Calculated properties

compound & space group & system & functional & result \\
\hline
PtNi$_7$ & No. 187 & - & HSE06 & density of electronic states g(E) within roughly 0.2 eV on either side of the Fermi level 0.393 states/eV per atom; spin polarization near E$_F$ -45.04 %; largest local spin magnetic moment μ$_{spin}$ 0.899 μ_B \\
NbWGe2Si2 & C2/m & at 10 GPa & v2-sregTM & density of electronic states g(E) within roughly 0.2 eV on either side of the Fermi level 0.244 states/eV per atom \\
WNi$_8$ & No. 139 & - & BEEF-vdW & density of electronic states g(E) within roughly 0.2 eV on either side of the Fermi level 1.270 states/eV per atom \\
HfZrCdC & No. 38 & sheared by +3.38% between the [100] and [010] axes & v2-sregTM & density of electronic states g(E) within roughly 0.2 eV on either side of the Fermi level 0.378 states/eV per atom \\